Computed values

- gaseous MoO2Cl(NEt2)⁺, doublet, cation of: chloro(diethylamido)dioxomolybdenum: ωB97X-D3(BJ) (remark: the ion is at best metastable) smallest N-Mo-O angle 103 degrees, largest N-Mo-O angle 107 degrees, O-Mo-O angle 107 degrees